Simulation summary

revTPSS gives GeH$_3$Cl (space group #36) an orientationally averaged effective hole mass (harmonic average) of 1.684 m_0.

optB88-vdW predicts that beta-cristobalite SiO2 (space group I-42d) (-2.4% biaxial strain in the (100) plane) has an orientationally averaged effective hole mass (harmonic average) of 3.571 m_0.

DFT (PBEsol) predicts that GaBiO$_3$ (space group #167) has an orientationally averaged effective hole mass (harmonic average) of 0.933 m_0.

BEEF-vdW predicts that SrB$_2$PbO$_6$ (space group #148) has an orientationally averaged effective hole mass (harmonic average) of 2.947 m_0.

DFT (r2SCAN) predicts that BeHg3S4 (space group P-43m) (at 1 GPa) has an orientationally averaged effective hole mass (harmonic average) of 0.870 m_0 and a median of the optical transition energies of 4.824 eV.

DFT-LDA predicts that Zn$_5$CdSe$_4$Te$_2$ (space group #157) ((0001) in-plane biaxial strain of -0.8%) has an orientationally averaged effective hole mass (harmonic average) of 0.216 m_0.

DFT (r2SCAN) predicts that YbTlSe$_2$ (space group #194) (remark: 4f levels left out) has an orientationally averaged effective hole mass (harmonic average) of 0.283 m_0.

rev-vdW-DF2 gives CdMgGe$_2$O$_4$ (space group #25) an orientationally averaged effective hole mass (harmonic average) of 1.290 m_0 and a median of the optical transition energies of 2.317 eV.

DFT (r2SCAN) gives Al4Ta3NbO16 (space group C2) an orientationally averaged effective hole mass (harmonic average) of 1.861 m_0.

M06-SX predicts that FeNaCs$_2$Br$_6$ (space group #225) (remark: not the ground state; doubtful) has an orientationally averaged effective hole mass (harmonic average) of 1.183 m_0.

hybrid DFT (HSE06) predicts that PbBa$_2$S$_3$ (space group #164) (remark: doubtful) has an orientationally averaged effective hole mass (harmonic average) of 0.539 m_0.

optB88-vdW gives SnGa$_2$MgN$_4$ (space group #25) an orientationally averaged effective hole mass (harmonic average) of 0.269 m_0.

WC predicts that ZnAg$_2$SiSSe$_3$ (space group #8) has an orientationally averaged effective hole mass (harmonic average) of 0.699 m_0.

WC predicts that Cd$_4$MgSe$_5$ (space group #82) has an orientationally averaged effective hole mass (harmonic average) of 0.218 m_0.

r2SCAN+D3(BJ) gives C$_5$H$_5$FAtN (space group #11) (remark: doubtful) an orientationally averaged effective hole mass (harmonic average) of 2.029 m_0.

PBEsol+D3(BJ) predicts that Cd$_4$SSe$_3$ (space group #25) has an orientationally averaged effective hole mass (harmonic average) of 0.173 m_0.